Simulation summary

non-crystalline In-Ga oxide of metal composition In:Ga = 3:1, In atom (with a share of the trapped electrons; neighbours O at 2.23, 2.27, 2.32, 2.35 and 2.39 Å; nearest metal In at 2.86 Å; 1.78 Å from the defect) at an O vacancy with one H 3.2 Å away (charge -1; as H on metal; the missing O was bonded to 4 In; the metals nearest to the vacant site are In at 1.8 Å, In at 1.8 Å, In at 2.4 Å, In at 3.8 Å and In at 3.8 Å) by r2SCAN ΔSCF (remark: not checked against measurements; a learned potential made the glass; metals trap two of the electrons, and in HSE06 such forms are almost never as stable as charge +1; without the cell's charged background, about 0.2 eV higher per unit of positive charge) -> In 3d binding energy relative to the average for indium in the defect-free film -0.21 eV
OH-terminated α-cristobalite SiO2(101) with 4.9 single Si-OH groups per nm², band of the Si-C stretch of CH2 bonded to C and Si (mixed with the symmetric Si-O stretch of O bonded to two Si; skeletal bend at Si bonded to C, two Cl and O; one mode per cell) at the reacting site after the step O-H* + Si(nPr)Cl3 → O-Si(nPr)Cl2* + HCl, 1.6 nm² supercell by rev-vdW-DF2 (remark: not checked against measurements; the product may have lower forms) -> IR intensity per cell with the field normal to the surface 0.0 km/mol
Mg1 Se2 Zn1 (P-4m2), Ta interstitial (Ta_i), ordered phase of the alloy by r2SCAN+rVV10 (remark: the spin is unsure; a lower state may be missing) -> unpaired-spin count for q = +4 1, unpaired-spin count for q = +3 2, unpaired-spin count for q = +2 3, unpaired-spin count for q = +1 2, unpaired-spin count for q = 0 1, Ta local moment for q = +4 (PAW sphere) 0.62 μB
the gas-phase ligand exchange Ta(N(CH3)2)5 + BH3 → TaH(N(CH3)2)4 + BH2N(CH3)2 by transition-state theory with Eckart tunneling on PBE0-D3(BJ)//ωB97X-D3(BJ) (remark: not checked against measurements; in ωB97M-V at 300 °C it's limited by collisions, so only an upper bound; overstated, as the saddle lies below the reactants) -> log₁₀[k_∞(100 °C)/(cm³ molec⁻¹ s⁻¹)] -9.2, log₁₀[k_∞(200 °C)/(cm³ molec⁻¹ s⁻¹)] -9.2, log₁₀[k_∞(300 °C)/(cm³ molec⁻¹ s⁻¹)] -9.1, log₁₀[k_∞(400 °C)/(cm³ molec⁻¹ s⁻¹)] -9.1
monoclinic hafnium(IV) oxide, Si-Nb pair (Si_Hf–Nb_Hf), charge -1, spin 1, about C1 symmetry, nucleus: Nb with 7 O at 2.10 to 2.31 Å, part of the defect and with the most spin by PBEsol on HSE06 geometries (remark: transition-metal guests' couplings missed their lab check; the orbital term is left out, and may be large) -> dipolar ⁹³Nb hyperfine coupling T (A∥ = A_iso + 2T) -21.6 MHz
bare TiN(111), ending in Ti, etch step CH3F(g) → CH3 (on 3 Ti) + F (on 3 Ti) (CH3F breaking its C-F bond), 0.93 nm² cell by transition-state theory on r2SCAN+rVV10 (remark: not checked against measurements; its electronic state is in doubt; r2SCAN+rVV10's magnetism here may be an artefact) -> log10 of the rate coefficient in s⁻¹ for crossing the activation barrier from the adsorbed state, 25 °C 9.3, log10 of the rate coefficient in s⁻¹ for crossing the activation barrier from the adsorbed state, 250 °C 10.9, log10 of the rate coefficient in s⁻¹ for crossing the activation barrier from the adsorbed state, 600 °C 11.8
non-crystalline In-Zn oxide of metal composition In:Zn = 5:1, O atom (bonded to 4 In; 3.87 Å from the defect) at interstitial H (charge +1; as a hydroxyl; nearest metals In at 2.7 Å, Zn at 2.7 Å, In at 2.8 Å, In at 2.9 Å and In at 3.2 Å) by DFT (r2SCAN) (remark: such values missed their lab check; a learned potential made the glass; includes a lasting rearrangement of the glass) -> ¹⁷O C_Q 1.96 MHz, EFG asymmetry parameter η 0.46
the gas-phase reaction Hf(MeCp)2(CH3)2 + Si(OH)(NH2)3 → Hf(OSi(NH2)3)(MeCp)2(CH3) + CH4, second reactant: a molecular model of a silanol on nitride; surface modeled: silicon nitride by transition-state theory with Eckart tunneling on ωB97M-V//ωB97X-D3(BJ) (remark: not checked against measurements) -> log10 per-collision reaction probability (HPL, 100 °C) -9.5, log10 per-collision reaction probability (HPL, 200 °C) -9.3, log10 per-collision reaction probability (HPL, 300 °C) -9.2, log10 per-collision reaction probability (HPL, 400 °C) -9.1
4H-carborundum, Cl-As pair (Cl_C–As_Si), 4H polytype, charge +1, spin 1/2, on the hexagonal site of C and the hexagonal site of Si, about Cs symmetry, nucleus: As with 3 C at 1.91 Å and 3 Si at 2.51 Å, part of the defect, 4.23 Å from the atom with the most spin by r2SCAN on HSE06 geometries -> ⁷⁵As nuclear quadrupole coupling constant -210 MHz, net unpaired spin inside the atomic Voronoi polyhedron 0.001 electrons
zinc blende boron monophosphide (F-43m), La on the B site (La_B), neutral charge state, relaxed off-site La configuration by HSE06 (partly with r2SCAN force constants) + T-matrix (remark: not checked against measurements; from a small supercell, whose images affect the defect strongly; rough, as an atom is too loosely held to be harmonic; the force constants are rough) -> minimum resonant phonon-scattering frequency, sharp or broad, from the phase shifts δ(ω) 1.2 THz
O vacancy close to the Ge(001)/GeO2 interface, 1.9 Å into the amorphous GeO2 from interface 1, total charge 0, reaction: Ge-Ge + H2O → Ge-OH + H-Ge by r2SCAN + transition-state theory with a kT/h prefactor (remark: one path at one site in one model; may include a change elsewhere in the stack; not checked against measurements) -> log10 of the ZPE-corrected forward rate constant in s⁻¹ at 125 °C -7.2, log10 of the ZPE-corrected forward rate constant in s⁻¹ at 400 °C 1.2
alpha-aluminum(III) oxide, O-Y pair (O_i–Y_Al), charge +2, spin 1, about C1 symmetry, nucleus: O with 3 Al at 1.90 to 2.17 Å, 1 O at 2.08 Å and 1 Y at 2.35 Å, 4.87 Å from the atom with the most spin by DD-PBE0 on HSE06 geometries -> isotropic ¹⁷O hyperfine constant A_iso -28.7 MHz, anisotropic ¹⁷O hyperfine coupling constant b (A∥ = a + 2b) -50.3 MHz, oxygen-17 quadrupole coupling constant (QCC) -9.64 MHz, net unpaired spin inside the atomic Voronoi polyhedron 0.615 electrons
amorphous InGaZnO4 of low density (5.53 g/cm³), H atom (neighbours Ga at 1.56 Å (which has 3 O); nearest O at 2.53 and 2.67 Å) at an O vacancy with one H 2.7 Å away (charge -1; as H on metal; the missing O was bonded to 1 Ga and 2 Zn; the metals nearest to the vacant site are Ga at 1.4 Å, Zn at 1.8 Å, Ga at 2.9 Å, Zn at 3.4 Å and Ga at 3.7 Å) by DFT (r2SCAN) (remark: such values missed their lab check, which had only other elements; a learned potential made the glass; metals trap two of the electrons, and in HSE06 such forms are almost never as stable as charge +1) -> ²H QCC (C_Q) 0.074 MHz, EFG asymmetry parameter η 0.13
monoclinic ZrO2 (P21/c), Sr on Zr's site next to interstitial H, in its lowest form at each charge by hybrid DFT (HSE06) (remark: the pair may not be bound; it may have changed its form; not checked against measurements) -> E_form(ε_biax = -2%) − E_form(ε_biax = 0), (001) plane, q = -3, E_F = E_V 504 meV
adsorbed CH2 on the Si-terminated tetragonal-phase WSi2(112) slab with a preadsorbed CH3 coverage of 4.8 nm⁻², 1.24 nm² surface supercell by rev-vdW-DF2 (remark: this method missed its lab check on clean surfaces; the surface itself rearranges) -> coverage-induced change in adsorption energy from the clean surface (positive if weaker) 0.38 eV
Y,Mo-codoped polar orthorhombic HfO2 (Pca2₁) with 12.5% Y and 6.25% Mo on the cation sites, σ = 0, Hf26Y4Mo2O64 SQS (one configuration), monodomain, direction 1 = longest axis, direction 3 = +P defined from the fluorite structure by DFT (r2SCAN) (remark: not checked against measurements) -> C11 291 GPa, C22 363 GPa, C33 367 GPa, C23 118 GPa, C13 84 GPa, C12 111 GPa